Rb2BaSn2Se4 in C2/m, #12 was studied in HSE12, where its calculated bandgap energy equals 1.3 eV.
Within PET-OMat-S (machine-learned potential), W2CoNi2Si4 in Imm2, #44 is found to have a compression modulus of 180 GPa.
Within mTASK, the (110) surface plane of Nowotny–Juza lithium zinc arsenide (16.6-Å-thick slab) is found to have a calculated bandgap energy of 2.1 eV. In the lab, bulk LiZnAs (F-43m) shows a band gap of 1.5 eV (direct).
Ag substituting for Mg in MgO2 in Pa-3 (1 in 16) was studied in PBEsol+SOC, where its M_tot per cell equals 0.996 μ_B, its largest single-site spin moment (m_max) equals 0.365 μ_B and its largest magnitude of the atomic orbital moment μL equals 0.094 μ_B.
Within SevenNet-0 (machine-learned potential), substitutional Si on the Sb site (8-fold site) in Nb2AlSb3 in P-4m2, #115 (on 1 of 24 sublattice sites) is found to have a substitutional energy of -0.9 eV.
Within BEEF-vdW, Y2Mo2O7 pyrochlore is found to have a density of states N(E) averaged over approximately EF ± 0.4 eV of 0.273 states/eV per atom, a spin polarization P close to the Fermi level of 97.86 % and a largest single-site spin moment (m_max) of 1.738 μ_B.
Within DFT-r2SCAN, Ga substituting for Ta in rock-salt TaC in Fm-3m (1 in 27) is found to have a substitutional energy of 3.6 eV.
Within PBEsol+SOC, NdZnAsO in P4/nmm, #129 is found to have a density of states N(E) averaged over approximately EF ± 0.2 eV of 1.380 states/eV per atom, a largest single-site spin moment (m_max) of 2.844 μ_B and a largest magnitude of the atomic orbital moment μL of 2.196 μ_B.
A sheet of CoPtSe4 in P2/m (2 layers) was studied in LDA (VWN), where its density of states N(E) averaged over approximately EF ± 0.2 eV equals 0.689 states/eV per atom.
Within SevenNet-l3i5 (machine-learned potential), a neutral U antisite on the Ni site (6-fold site) in AuBe5-type UNi5 (24-atom cell, Ni-rich growth conditions) is found to have an E_form of 2.5 eV.
Cd4Sn3GeAs8 in C2, #5 was studied in optB86b-vdW, where its calculated bandgap energy equals 0.0 eV.
Within DFT-r2SCAN, the (110) surface of V2NiCu in P4/mmm (7.0 Å film) is found to have a γ_surf of 2.6 J m⁻².